{"compound": "intermetallic Y₆Pt₅Au", "space_group": "Cmmm", "method": "r2SCAN", "Y-4d N(EF) per eV per Y atom": 0.56, "Pt-5d N(EF) per eV per Pt atom": 0.22, "Au-5d N(EF) per eV per Au atom": 0.095}